{"compound": "m-ZrO₂", "system": "Cl-on-O substitution neighboring H in an interstitial position (Cl_O–Hᵢ), charge -1, spin 1/2, on the O site with 3 Zr at a mean 2.09 Å, about C1 symmetry, nucleus: Zr with 7 O at 2.05 to 2.34 Å and 1 Cl at 3.28 Å, 4.02 Å from the atom with the most spin", "method": "DD-PBE0 on HSE06 geometries", "remark": "not checked against measurements; the sign means little, as η is near 1", "quadrupole coupling eQVzz/h of ⁹¹Zr [MHz]": -28.4}
{"compound": "ordered Hf₀.₅Zr₀.₅O₂", "space_group": "Pc, no. 7", "system": "F-on-O substitution neighboring a F-on-O substitution (F_O–F_O), polar orthorhombic phase, Hf and Zr in alternate (001) planes, charge +1, spin 1/2, on the O site with 1 Hf and 2 Zr at a mean 2.11 Å and the O site with 2 Hf and 1 Zr at a mean 2.11 Å, about C1 symmetry, nucleus: Zr with 7 O at 2.03 to 2.30 Å, 3.47 Å from the atom with the most spin", "method": "HSE06 hybrid DFT", "remark": "not checked against measurements; this charge is never the stable one", "quadrupole coupling eQVzz/h of ⁹¹Zr [MHz]": 23.4, "field-gradient asymmetry η": 0.60}
{"compound": "HfO₂", "space_group": "Pca2₁, no. 29", "system": "Y-on-Hf substitution neighboring a Zr-on-Hf substitution (Y_Hf–Zr_Hf), charge 0, spin 1/2, about C1 symmetry, nucleus: Zr with 7 O at 2.04 to 2.25 Å, part of the defect, 4.38 Å from the atom with the most spin", "method": "HSE06 hybrid DFT", "remark": "the electron may be partly the host's own; the sign means little, as η is near 1", "quadrupole coupling eQVzz/h of ⁹¹Zr [MHz]": -16.8, "field-gradient asymmetry η": 0.94}